Calculated properties

| compound | space group | system | functional | remark | result |
|---|---|---|---|---|---|
| a-In-Zn-O (cation ratio In:Zn = 1:2) | - | O atom (bonded to 2 In and 2 Zn at 1.93 to 2.25 Å), defect-free, quenched sample 3 | HSE06 on r²SCAN geometries | such values missed their lab check; a learned potential made the glass | C_Q (e²qQ/h) of ¹⁷O -1.55 MHz |
| ordered Hf0.5Zr0.5O2 | Pc, #7 | Al_Zr–La_Hf pair, polar orthorhombic phase, Hf and Zr in alternate (001) planes, charge -1, spin 1/2, about C1 symmetry, nucleus: Zr with 7 O at 2.02 to 2.36 Å, 3.66 Å from the atom with the most spin | DD-PBE0 on HSE06 geometries | this charge is never the stable one | e²qQ/h (⁹¹Zr) -28.6 MHz; Voronoi spin population of the atom -0.001 electrons |